Calculated properties

- Mg2Zn3S4Se in I-4m2: DFT (r2SCAN) electron effective mass m* 0.22 mₑ
- alpha-Ge3N4, Co replacing Ge (site 1 of 2), 1 in every 12 substituted: MACE-MPA-0 (machine-learned potential) substitutional energy 3.06 eV
- Ti4RuPd(110) in P4/mmm, 8.6-Å-thick slab: vdW-DF vacuum work function 3.73 eV
- Rh2CoAl4 in P4/mmm, Ni replacing Rh (site 1 of 2), 1 in every 8 substituted: DFT (PBEsol) substitutional energy 0.81 eV
- V6Pb2O in P-3m1: PBEsol+DMFT largest long-lived d-shell local moment in the paramagnetic state 0.250 Bohr magnetons, largest unscreened (instantaneous) d-shell local moment 1.902 Bohr magnetons, mass enhancement m*/m 1.441
- Cu3AsSSe3 in Cm, Ge substituting for As, 1 in 4: DFT (LDA) (remark: doubtful: it includes the strain energy of another functional's geometry) substitutional energy -1.03 eV
- ordered Ge0.875Si0.125 in Pm, neutral Si vacancy (site 1 of 2), in the silicon-rich limit, using a cell of 32 atoms: r2SCAN-L (remark: doubtful: it includes the strain energy of another functional's geometry) defect formation energy 2.17 eV
- Ni3AlTe4 in I-42m: BEEF-vdW V/N 25.6 Å^3/atom